Computed values

## thermal ALD of Ru on Ru(0001) from Ru(cymene)(chd), then O3, then H2, doses: 10 Pa for 2 s then 100 Pa for 10 s then 100 Pa for 10 s, with 5 s purges, chd: 1,3-cyclohexadiene, cymene: p-cymene
a mean-field microkinetic model on r2SCAN+rVV10//rev-vdW-DF2 (worse than guessing on published processes) results
remark: this model missed its lab check; the model has no sink for the precursor's carbon, so any that stays limits growth; no sign that the precursor is stable
highest temperature of the ALD window (scanned from 50 to 400 °C): 400 °C

## thermal ALD of Ir on Ir(211) from Ir(MeCp)(cod), then H2O, doses: 10 Pa for 2 s then 100 Pa for 10 s, with 5 s purges, cod: 1,5-cyclooctadiene
a mean-field microkinetic model on rev-vdW-DF2 (worse than guessing on published processes) results
remark: this model missed its lab check; every site acts as a step edge in the model; the precursor already loosens a ligand as it lands; the model has no sink for the precursor's carbon, so any that stays limits growth; no sign that the precursor is stable; rests on which adsorbates are assumed to crowd each other; the precursor may go on decomposing, so the real window may end far lower; the film may be impure
highest temperature of the ALD window (scanned from 50 to 400 °C): 400 °C

## thermal ALD cycle [RhCl(CO)2]2/purge/CH3CH2I/purge/H2/purge for Rh growth on Rh(111), doses: 10 Pa for 2 s then 100 Pa for 10 s then 100 Pa for 10 s, with 5 s purges
a mean-field microkinetic model on RPBE//rev-vdW-DF2 (worse than guessing on published processes) results
remark: this model missed its lab check; the model has no sink for the precursor's carbon, so any that stays limits growth; no sign that the precursor is stable
highest temperature of the ALD window (scanned from 50 to 400 °C): 175 °C

## thermal ALD of Mo on Mo(321) using CpMo(CO)2(η3-C3H5) followed by H2O, doses: 10 Pa for 2 s then 100 Pa for 10 s, with 5 s purges
a mean-field microkinetic model on rev-vdW-DF2 (worse than guessing on published processes) results
remark: this model missed its lab check; every site acts as a step edge in the model; the precursor already loosens a ligand as it lands; the model has no sink for the precursor's carbon, so any that stays limits growth; no sign that the precursor is stable; saturation is unsure, as dense layers rebuild the surface; rests on which adsorbates are assumed to crowd each other; the precursor may go on decomposing, so the real window may end far lower; the film may be impure
highest temperature of the ALD window (scanned from 50 to 400 °C): 400 °C

## thermal ALD of MoSi2 on Si-terminated tetragonal MoSi2(112) from Mo(C6H6)2, then SiH4, doses: 10 Pa for 2 s then 100 Pa for 10 s, with 5 s purges
a mean-field microkinetic model on optB88-vdW//rev-vdW-DF2 (worse than guessing on published processes) results
remark: this model missed its lab check; the model has no sink for the precursor's carbon, so any that stays limits growth; no sign that the precursor is stable; saturation is unsure, as dense layers rebuild the surface
highest temperature of the ALD window (scanned from 50 to 400 °C): 400 °C

## AB-type thermal ALD process for NiSi2 (A = CpNi(η³-allyl), B = SiH4) on NiSi2(111) with Si termination, doses: 10 Pa for 2 s then 100 Pa for 10 s, with 5 s purges
a mean-field microkinetic model on r2SCAN+rVV10//rev-vdW-DF2 (worse than guessing on published processes) results
remark: this model missed its lab check; growth from the precursor alone may be false; the model has no sink for the precursor's carbon, so any that stays limits growth; no sign that the precursor is stable; a dose's limit may be the assumed depth at some temperatures
highest temperature of the ALD window (scanned from 50 to 400 °C): 400 °C

## thermal ALD of NbSi2 on Si-terminated NbSi2(10-12) using NbI5 and then SiH2I2, doses: 10 Pa for 2 s then 100 Pa for 10 s, with 5 s purges
a mean-field microkinetic model on rev-vdW-DF2 (worse than guessing on published processes) results
remark: this model missed its lab check; saturation is unsure, as dense layers rebuild the surface; rests on which adsorbates are assumed to crowd each other; the precursor would condense; by-products leave only because the model's crowding weakens their binding; near this end, the outcome rests on a by-product's vapour pressure, which is very unsure
highest temperature of the ALD window (scanned from 50 to 400 °C): 100 °C

## thermal ALD of RhAl on Al/Rh-terminated RhAl(110) from RhCp(CO)2, then Al(CH3)2Cl, then H2, doses: 10 Pa for 2 s then 100 Pa for 10 s then 100 Pa for 10 s, with 5 s purges
a mean-field microkinetic model on r2SCAN+rVV10//rev-vdW-DF2 (worse than guessing on published processes) results
remark: this model missed its lab check; the model has no sink for the precursor's carbon, so any that stays limits growth; no sign that the precursor is stable
highest temperature of the ALD window (scanned from 50 to 400 °C): 400 °C

## thermally driven atomic layer deposition of RhSi on RhSi(011) (MnP prototype, b < a < c, Si termination) with the [Rh(η5-C5H5)(C2H4)2] half-cycle followed by the SiH3N(CH3)2 half-cycle, doses: 10 Pa for 2 s then 100 Pa for 10 s, with 5 s purges
a mean-field microkinetic model on optB88-vdW//rev-vdW-DF2 (worse than guessing on published processes) results
remark: this model missed its lab check; the model has no sink for the precursor's carbon, so any that stays limits growth; no sign that the precursor is stable
highest temperature of the ALD window (scanned from 50 to 400 °C): 400 °C